First-principles data

formula & symmetry & system & method & result \\
\hline
RhCu3 & I4/mmm & (112) surface & the study of adsorption in HSE06 (starting from r²SCAN's structures) & S adsorption energy (HSE06) -1.193 eV \\
CuGa5O8 & F-43m & interstitial Mg & r2SCAN & M$_{tot}$(host cell + one Mg atom) − M$_{tot}$(host cell) 0.00 μB \\